Relaxed structures from a DFT study of these cases:
- interstitial C in Ag (Fm-3m)
- interstitial C next to a vacancy of Ag in Ag (Fm-3m)

They can include metastable forms and reference structures, such as a clean host or a free molecule. Learned potentials proposed many of the starting structures, and made any amorphous part.

A periodic cell (216 Ag and 1 C atoms), relaxed in r2SCAN:
217
Lattice="0 12.314 12.314 12.314 0 12.314 12.314 12.314 0" pbc="T T T"
C 2.052 2.052 2.052
Ag 8.215 6.162 2.052
Ag 6.162 8.215 2.052
Ag 10.257 8.203 2.052
Ag 8.203 10.257 2.052
Ag 4.123 4.123 4.123
Ag 8.218 4.11 4.11
Ag 6.164 6.164 4.108
Ag 10.262 6.156 4.106
Ag 4.11 8.218 4.11
Ag 8.209 8.209 4.108
Ag 12.308 8.2 4.11
Ag 6.156 10.262 4.106
Ag 10.255 10.255 4.108
Ag 8.2 12.308 4.11
Ag 12.296 12.296 4.123
Ag 14.366 14.366 4.226
Ag 8.215 2.052 6.162
Ag 6.164 4.108 6.164
Ag 10.262 4.106 6.156
Ag 4.108 6.164 6.164
Ag 8.211 6.159 6.159
Ag 12.313 6.156 6.156
Ag 2.052 8.215 6.162
Ag 6.159 8.211 6.159
Ag 10.259 8.208 6.159
Ag 14.366 8.203 6.162
Ag 4.106 10.262 6.156
Ag 8.208 10.259 6.159
Ag 12.311 10.255 6.164
Ag 6.156 12.313 6.156
Ag 10.255 12.311 6.164
Ag 14.366 12.298 6.183
Ag 8.203 14.366 6.162
Ag 12.298 14.366 6.183
Ag 16.434 14.366 6.183
Ag 14.366 16.434 6.183
Ag 6.162 2.052 8.215
Ag 10.257 2.052 8.203
Ag 4.11 4.11 8.218
Ag 8.209 4.108 8.209
Ag 12.308 4.11 8.2
Ag 2.052 6.162 8.215
Ag 6.159 6.159 8.211
Ag 10.259 6.159 8.208
Ag 14.366 6.162 8.203
Ag 4.108 8.209 8.209
Ag 8.209 8.209 8.209
Ag 12.311 8.209 8.209
Ag 2.052 10.257 8.203
Ag 6.159 10.259 8.208
Ag 10.259 10.259 8.211
Ag 14.366 10.257 8.215
Ag 4.11 12.308 8.2
Ag 8.209 12.311 8.209
Ag 12.308 12.308 8.218
Ag 16.424 12.308 8.218
Ag 6.162 14.366 8.203
Ag 10.257 14.366 8.215
Ag 14.366 14.366 8.214
Ag 12.308 16.424 8.218
Ag 8.203 2.052 10.257
Ag 6.156 4.106 10.262
Ag 10.255 4.108 10.255
Ag 4.106 6.156 10.262
Ag 8.208 6.159 10.259
Ag 12.311 6.164 10.255
Ag 2.052 8.203 10.257
Ag 6.159 8.208 10.259
Ag 10.259 8.211 10.259
Ag 14.366 8.215 10.257
Ag 4.108 10.255 10.255
Ag 8.211 10.259 10.259
Ag 12.313 10.262 10.262
Ag 16.42 10.262 10.262
Ag 6.164 12.311 10.255
Ag 10.262 12.313 10.262
Ag 14.366 12.314 10.262
Ag 18.47 12.313 10.262
Ag 8.215 14.366 10.257
Ag 12.314 14.366 10.262
Ag 16.419 14.366 10.262
Ag 10.262 16.42 10.262
Ag 14.366 16.419 10.262
Ag 12.313 18.47 10.262
Ag 8.2 4.11 12.308
Ag 12.296 4.123 12.296
Ag 6.156 6.156 12.313
Ag 10.255 6.164 12.311
Ag 14.366 6.183 12.298
Ag 4.11 8.2 12.308
Ag 8.209 8.209 12.311
Ag 12.308 8.218 12.308
Ag 16.424 8.218 12.308
Ag 6.164 10.255 12.311
Ag 10.262 10.262 12.313
Ag 14.366 10.262 12.314
Ag 18.47 10.262 12.313
Ag 4.123 12.296 12.296
Ag 8.218 12.308 12.308
Ag 12.315 12.315 12.315
Ag 16.418 12.315 12.315
Ag 20.514 12.308 12.308
Ag 6.183 14.366 12.298
Ag 10.262 14.366 12.314
Ag 14.366 14.366 12.315
Ag 18.471 14.366 12.314
Ag 22.55 14.366 12.298
Ag 8.218 16.424 12.308
Ag 12.315 16.418 12.315
Ag 16.418 16.418 12.315
Ag 10.262 18.47 12.313
Ag 14.366 18.471 12.314
Ag 12.308 20.514 12.308
Ag 14.366 22.55 12.298
Ag 14.366 4.226 14.366
Ag 8.203 6.162 14.366
Ag 12.298 6.183 14.366
Ag 16.434 6.183 14.366
Ag 6.162 8.203 14.366
Ag 10.257 8.215 14.366
Ag 14.366 8.214 14.366
Ag 8.215 10.257 14.366
Ag 12.314 10.262 14.366
Ag 16.419 10.262 14.366
Ag 6.183 12.298 14.366
Ag 10.262 12.314 14.366
Ag 14.366 12.315 14.366
Ag 18.471 12.314 14.366
Ag 22.55 12.298 14.366
Ag 4.226 14.366 14.366
Ag 8.214 14.366 14.366
Ag 12.315 14.366 14.366
Ag 16.418 14.366 14.366
Ag 20.519 14.366 14.366
Ag 24.506 14.366 14.366
Ag 6.183 16.434 14.366
Ag 10.262 16.419 14.366
Ag 14.366 16.418 14.366
Ag 18.471 16.419 14.366
Ag 22.55 16.434 14.366
Ag 12.314 18.471 14.366
Ag 16.419 18.471 14.366
Ag 14.366 20.519 14.366
Ag 12.298 22.55 14.366
Ag 16.434 22.55 14.366
Ag 14.366 24.506 14.366
Ag 14.366 6.183 16.434
Ag 12.308 8.218 16.424
Ag 10.262 10.262 16.42
Ag 14.366 10.262 16.419
Ag 8.218 12.308 16.424
Ag 12.315 12.315 16.418
Ag 16.418 12.315 16.418
Ag 6.183 14.366 16.434
Ag 10.262 14.366 16.419
Ag 14.366 14.366 16.418
Ag 18.471 14.366 16.419
Ag 22.55 14.366 16.434
Ag 12.315 16.418 16.418
Ag 16.418 16.418 16.418
Ag 20.514 16.424 16.424
Ag 24.61 16.437 16.437
Ag 14.366 18.471 16.419
Ag 18.47 18.47 16.42
Ag 22.569 18.478 16.422
Ag 16.424 20.514 16.424
Ag 20.523 20.523 16.422
Ag 14.366 22.55 16.434
Ag 18.478 22.569 16.422
Ag 16.437 24.61 16.437
Ag 12.313 10.262 18.47
Ag 10.262 12.313 18.47
Ag 14.366 12.314 18.471
Ag 12.314 14.366 18.471
Ag 16.419 14.366 18.471
Ag 14.366 16.419 18.471
Ag 18.47 16.42 18.47
Ag 22.569 16.422 18.478
Ag 16.42 18.47 18.47
Ag 20.522 18.473 18.473
Ag 24.625 18.478 18.478
Ag 18.473 20.522 18.473
Ag 22.573 20.525 18.473
Ag 16.422 22.569 18.478
Ag 20.525 22.573 18.473
Ag 18.478 24.625 18.478
Ag 12.308 12.308 20.514
Ag 14.366 14.366 20.519
Ag 16.424 16.424 20.514
Ag 20.523 16.422 20.523
Ag 18.473 18.473 20.522
Ag 22.573 18.473 20.525
Ag 16.422 20.523 20.523
Ag 20.523 20.523 20.523
Ag 24.625 20.523 20.523
Ag 18.473 22.573 20.525
Ag 22.573 22.573 20.522
Ag 20.523 24.625 20.523
Ag 14.366 12.298 22.55
Ag 12.298 14.366 22.55
Ag 16.434 14.366 22.55
Ag 14.366 16.434 22.55
Ag 18.478 16.422 22.569
Ag 16.422 18.478 22.569
Ag 20.525 18.473 22.573
Ag 18.473 20.525 22.573
Ag 22.573 20.522 22.573
Ag 20.522 22.573 22.573
Ag 24.625 22.569 22.569
Ag 22.569 24.625 22.569
Ag 14.366 14.366 24.506
Ag 16.437 16.437 24.61
Ag 18.478 18.478 24.625
Ag 20.523 20.523 24.625
Ag 22.569 22.569 24.625
Ag 24.61 24.61 24.61

A periodic cell (215 Ag and 1 C atoms), relaxed in r2SCAN:
216
Lattice="0 12.314 12.314 12.314 0 12.314 12.314 12.314 0" pbc="T T T"
Ag 8.211 8.212 0
Ag 10.268 8.221 2.046
Ag 8.212 10.263 2.049
Ag 12.314 10.287 2.031
Ag 2.065 4.109 2.065
Ag 6.165 4.109 2.056
Ag 4.109 6.157 2.053
Ag 8.216 6.163 2.051
Ag 6.16 8.21 2.053
Ag 10.263 12.296 2.051
Ag 12.314 14.319 2.138
Ag 4.108 4.103 4.108
Ag 8.211 4.108 4.103
Ag 2.053 6.157 4.109
Ag 6.159 6.159 4.105
Ag 10.263 6.163 4.098
Ag 4.106 8.207 4.106
Ag 8.212 8.212 4.102
Ag 12.314 8.212 4.103
Ag 6.157 10.258 4.104
Ag 10.265 10.263 4.102
Ag 14.363 10.263 4.102
Ag 8.204 12.311 4.11
Ag 12.314 12.296 4.126
Ag 10.253 14.36 4.123
Ag 14.375 14.36 4.123
Ag 12.314 16.418 4.119
Ag 10.258 4.109 6.149
Ag 2.056 4.109 6.165
Ag 6.157 4.107 6.157
Ag 4.105 6.159 6.159
Ag 8.209 6.159 6.155
Ag 2.053 8.21 6.16
Ag 6.157 8.209 6.157
Ag 10.261 8.21 6.154
Ag 4.104 10.258 6.157
Ag 8.21 10.258 6.157
Ag 12.314 10.257 6.165
Ag 6.157 12.309 6.157
Ag 10.257 12.307 6.168
Ag 14.371 12.307 6.168
Ag 8.207 14.365 6.161
Ag 12.314 14.363 6.162
Ag 16.421 14.365 6.161
Ag 10.258 16.423 6.165
Ag 12.314 18.473 6.162
Ag 4.103 4.108 8.211
Ag 8.206 4.103 8.206
Ag 2.051 6.163 8.216
Ag 6.155 6.159 8.209
Ag 10.261 6.157 8.205
Ag 0 8.212 8.211
Ag 4.102 8.212 8.212
Ag 8.208 8.207 8.208
Ag 12.314 8.209 8.207
Ag 2.049 10.263 8.212
Ag 6.157 10.258 8.21
Ag 10.261 10.258 8.212
Ag 14.367 10.258 8.212
Ag 4.11 12.311 8.204
Ag 8.211 12.31 8.211
Ag 12.314 12.312 8.212
Ag 16.417 12.31 8.211
Ag 6.161 14.365 8.207
Ag 10.262 14.366 8.211
Ag 14.366 14.366 8.211
Ag 18.467 14.365 8.207
Ag 8.211 16.422 8.211
Ag 12.314 16.419 8.211
Ag 10.263 18.477 8.216
Ag 10.249 4.109 10.249
Ag 6.149 4.109 10.258
Ag 4.098 6.163 10.263
Ag 8.205 6.157 10.261
Ag 12.314 6.167 10.253
Ag 2.046 8.221 10.268
Ag 6.154 8.21 10.261
Ag 10.259 8.21 10.259
Ag 14.369 8.21 10.259
Ag 4.102 10.263 10.265
Ag 8.212 10.258 10.261
Ag 12.314 10.259 10.262
Ag 16.416 10.258 10.261
Ag 20.526 10.263 10.265
Ag 2.051 12.296 10.263
Ag 6.168 12.307 10.257
Ag 10.263 12.314 10.263
Ag 14.365 12.314 10.263
Ag 18.46 12.307 10.257
Ag 4.123 14.36 10.253
Ag 8.211 14.366 10.262
Ag 12.314 14.366 10.263
Ag 16.417 14.366 10.262
Ag 20.505 14.36 10.253
Ag 6.165 16.423 10.258
Ag 10.263 16.418 10.263
Ag 14.365 16.418 10.263
Ag 8.216 18.477 10.263
Ag 12.314 18.473 10.265
Ag 10.268 20.535 10.268
C 12.314 1.946 12.314
Ag 12.314 4.171 12.314
Ag 10.253 6.167 12.314
Ag 14.375 6.167 12.314
Ag 4.103 8.212 12.314
Ag 8.207 8.209 12.314
Ag 12.314 8.207 12.314
Ag 16.421 8.209 12.314
Ag 2.031 10.287 12.314
Ag 6.165 10.257 12.314
Ag 10.262 10.259 12.314
Ag 14.366 10.259 12.314
Ag 18.463 10.257 12.314
Ag 22.597 10.287 12.314
Ag 4.126 12.296 12.314
Ag 8.212 12.312 12.314
Ag 12.314 12.313 12.314
Ag 16.416 12.312 12.314
Ag 20.502 12.296 12.314
Ag 2.138 14.319 12.314
Ag 22.49 14.319 12.314
Ag 6.162 14.363 12.314
Ag 10.263 14.366 12.314
Ag 14.365 14.366 12.314
Ag 18.466 14.363 12.314
Ag 4.119 16.418 12.314
Ag 8.211 16.419 12.314
Ag 12.314 16.417 12.314
Ag 16.417 16.419 12.314
Ag 20.509 16.418 12.314
Ag 6.162 18.473 12.314
Ag 10.265 18.473 12.314
Ag 14.363 18.473 12.314
Ag 18.466 18.473 12.314
Ag 12.314 20.541 12.314
Ag 12.314 6.167 14.375
Ag 10.259 8.21 14.369
Ag 14.369 8.21 14.369
Ag 4.102 10.263 14.363
Ag 8.212 10.258 14.367
Ag 12.314 10.259 14.366
Ag 16.416 10.258 14.367
Ag 6.168 12.307 14.371
Ag 10.263 12.314 14.365
Ag 14.365 12.314 14.365
Ag 18.46 12.307 14.371
Ag 4.123 14.36 14.375
Ag 8.211 14.366 14.366
Ag 12.314 14.366 14.365
Ag 16.417 14.366 14.366
Ag 20.505 14.36 14.375
Ag 10.263 16.418 14.365
Ag 14.365 16.418 14.365
Ag 18.463 16.423 14.37
Ag 22.563 16.422 14.379
Ag 12.314 18.473 14.363
Ag 16.412 18.477 14.365
Ag 20.519 18.471 14.367
Ag 14.36 20.535 14.36
Ag 18.468 20.524 14.367
Ag 14.365 24.61 14.365
Ag 12.314 8.209 16.421
Ag 10.261 10.258 16.416
Ag 14.367 10.258 16.416
Ag 8.211 12.31 16.417
Ag 12.314 12.312 16.416
Ag 16.417 12.31 16.417
Ag 6.161 14.365 16.421
Ag 10.262 14.366 16.417
Ag 14.366 14.366 16.417
Ag 18.467 14.365 16.421
Ag 12.314 16.419 16.417
Ag 16.417 16.422 16.417
Ag 20.52 16.417 16.422
Ag 14.365 18.477 16.412
Ag 18.469 18.473 16.419
Ag 22.575 18.471 16.423
Ag 16.416 20.526 16.416
Ag 20.522 20.521 16.42
Ag 18.471 22.572 16.418
Ag 16.424 24.625 16.424
Ag 12.314 10.257 18.463
Ag 10.257 12.307 18.46
Ag 14.371 12.307 18.46
Ag 8.207 14.365 18.467
Ag 12.314 14.363 18.466
Ag 16.421 14.365 18.467
Ag 14.37 16.423 18.463
Ag 18.471 16.421 18.471
Ag 12.314 18.473 18.466
Ag 16.419 18.473 18.469
Ag 20.523 18.473 18.473
Ag 14.367 20.524 18.468
Ag 18.471 20.523 18.471
Ag 22.575 20.524 18.474
Ag 16.418 22.572 18.471
Ag 20.524 22.572 18.471
Ag 18.471 24.623 18.471
Ag 10.265 10.263 20.526
Ag 12.314 12.296 20.502
Ag 10.253 14.36 20.505
Ag 14.375 14.36 20.505
Ag 12.314 16.418 20.509
Ag 16.422 16.417 20.52
Ag 14.367 18.471 20.519
Ag 18.473 18.473 20.523
Ag 16.42 20.521 20.522
Ag 20.526 20.526 20.526
Ag 18.471 22.572 20.524
Ag 20.518 24.625 20.518
Ag 12.314 14.319 22.49
Ag 12.314 10.287 22.597
Ag 14.379 16.422 22.563
Ag 16.423 18.471 22.575
Ag 18.474 20.524 22.575
Ag 22.577 24.61 22.577
